First-principles data

Q: What does r²SCAN give for wurtzite GaN co-doped with Zn (16.7% of cation sites) and Ti (16.7% of cation sites) ((0001) film, -2% biaxial strain, Ga32Zn8Ti8N48 SQS cell, homogeneous polarization switching via the h-BN-like structure) (remark: the same calculation in r2SCAN+rVV10 missed its lab check; real films switch at far lower fields)?
A: The intrinsic coercive field from the path's steepest slope (forward) is 40.7 MV/cm and the intrinsic coercive field from the path's steepest slope (backward) is 39.9 MV/cm.

Task: estimate the r²SCAN+rVV10 result for polar orthorhombic (Pca21) HfO2 with Sc on 6.25% of the cation sites and compensating vacancies on 1.56% of the O sites ((111) film at 0% biaxial strain, one quasi-random Hf30Sc2O63 cell, uniform polarization reversal through the tetragonal structure) (remark: this method missed its lab check; real films switch at far lower fields).
Answer: intrinsic coercive field from the path's steepest slope (forward) 16.3 MV/cm and intrinsic coercive field from the path's steepest slope (backward) 15.5 MV/cm

Q: What does r²SCAN give for Gd- and F-doped o-ZrO2 (Pca2₁), Gd on 12.5% of cation sites and F on 6.25% of anion sites (at zero stress, one Zr28Gd4O60F4 SQS realization, spatially uniform switching, roles of polar and spacer layers exchanged) (remark: the same calculation in r2SCAN+rVV10 missed its lab check; real films switch at far lower fields)?
A: The intrinsic coercive field from the path's steepest slope (forward) is 10.2 MV/cm and the intrinsic coercive field from the path's steepest slope (backward) is 4.2 MV/cm.

Q: What does LDA give for wurtzite AlN with Ga on 12.5% of the cation sites and Lu on 12.5% of the cation sites (stress-free, one quasi-random Al36Ga6Lu6N48 cell, uniform polarization reversal through the layered hexagonal structure) (remark: the same calculation in r2SCAN+rVV10 missed its lab check; real films switch at far lower fields)?
A: The intrinsic coercive field from the path's steepest slope (forward) is 24.8 MV/cm and the intrinsic coercive field from the path's steepest slope (backward) is 25.1 MV/cm.

Q: What does LDA give for Y-substituted polar orthorhombic HfO2 with Y on 6.25% of cation sites and 1.56% of the O sites vacant to compensate it ((111) film, +3% biaxial strain, Hf30Y2O63 SQS cell, homogeneous polarization switching via the tetragonal phase) (remark: the same calculation in r2SCAN+rVV10 missed its lab check; the tetragonal structure is no minimum here, so the path may pass by others; real films switch at far lower fields)?
A: The intrinsic coercive field from the path's steepest slope (forward) is 14.0 MV/cm and the intrinsic coercive field from the path's steepest slope (backward) is 5.9 MV/cm.

Q: What does LDA give for ZrO2 (polar orthorhombic, Pca2_1) with Sc on 6.25% of cation sites and O-site vacancies of which 1.56% of O sites are compensating and 3.12% uncompensated (stress-free, single Zr30Sc2O61 special quasirandom structure, collective polarization reversal through the Pbcm intermediate with oxygen crossing the cation planes) (remark: the same calculation in r2SCAN+rVV10 missed its lab check; real films switch at far lower fields)?
A: The intrinsic coercive field from the path's steepest slope (forward) is 13.1 MV/cm and the intrinsic coercive field from the path's steepest slope (backward) is 12.7 MV/cm.

Task: estimate the r²SCAN+rVV10 result for polar orthorhombic (Pca21) HfO2 with Y on 12.5% of the cation sites and compensating vacancies on 3.12% of the O sites ((001) film at 0% biaxial strain, one quasi-random Hf28Y4O62 cell, uniform polarization reversal with the polar and spacer layers swapping roles) (remark: this method missed its lab check; real films switch at far lower fields).
Answer: intrinsic coercive field from the path's steepest slope (forward) 9.6 MV/cm and intrinsic coercive field from the path's steepest slope (backward) 3.2 MV/cm

Task: estimate the r²SCAN result for wurtzite AlN with Mg and Hf substituting for 12.5% and 12.5% of all cations, respectively, and confined to every second (0001) plane (mechanically free, Al36Mg6Hf6N48 cell, homogeneous polarity inversion along the layered hexagonal pathway) (remark: the same calculation in r2SCAN+rVV10 missed its lab check; real films switch at far lower fields).
Answer: intrinsic coercive field from the path's steepest slope (forward) 23.7 MV/cm and intrinsic coercive field from the path's steepest slope (backward) 23.2 MV/cm

Q: What does r²SCAN give for Be-substituted polar orthorhombic HfO2 with Be on 3.12% of cation sites and 1.56% of the O sites vacant to compensate it ((001) thin film, in-plane biaxial strain -2%, one Hf31BeO63 quasirandom supercell, homogeneous ferroelectric switching along the polar/spacer layer-exchange path) (remark: the same calculation in r2SCAN+rVV10 missed its lab check; real films switch at far lower fields)?
A: The intrinsic coercive field from the path's steepest slope (forward) is 15.1 MV/cm and the intrinsic coercive field from the path's steepest slope (backward) is 16.2 MV/cm.

Q: What does r²SCAN give for polar orthorhombic (Pca21) ZrO2 with uncompensated vacancies on 1.56% of the O sites ((111) film at -2% biaxial strain, Zr32O63 cell, uniform polarization reversal with oxygen crossing the cation planes, through Pbcm) (remark: the same calculation in r2SCAN+rVV10 missed its lab check; real films switch at far lower fields)?
A: The intrinsic coercive field from the path's steepest slope (forward) is 13.0 MV/cm and the intrinsic coercive field from the path's steepest slope (backward) is 13.2 MV/cm.

Task: estimate the r²SCAN+rVV10 result for polar orthorhombic (Pca21) Hf0.5Zr0.5O2 with Y on 6.25% of the cation sites and Ta on 6.25% of the cation sites ((001) film at -2% biaxial strain, one quasi-random Hf14Zr14Y2Ta2O64 cell, uniform polarization reversal through the tetragonal structure) (remark: this method missed its lab check; real films switch at far lower fields).
Answer: intrinsic coercive field from the path's steepest slope (forward) 13.1 MV/cm and intrinsic coercive field from the path's steepest slope (backward) 13.3 MV/cm

Q: What does GGA-PBEsol give for Ga-substituted polar orthorhombic ZrO2 with Ga on 6.25% of cation sites and 1.56% of the O sites vacant to compensate it ((111) thin film, in-plane biaxial strain -1%, one Zr30Ga2O63 quasirandom supercell, homogeneous ferroelectric switching along the polar/spacer layer-exchange path) (remark: the same calculation in r2SCAN+rVV10 missed its lab check; the polar phase is strongly distorted; real films switch at far lower fields)?
A: The intrinsic coercive field from the path's steepest slope (forward) is 5.9 MV/cm and the intrinsic coercive field from the path's steepest slope (backward) is 3.2 MV/cm.